Task: estimate the WC result for Pt substituting for Cr in CrIr3 in Pm-3m (25% Pt).
Answer: N(E) within ~0.4 eV of EF 0.911 states/eV per atom, DOS spin polarization near EF 11.99 %, net magnetic moment of the simulation cell (spin only) 2.568 μB and maximum local spin moment 1.329 μB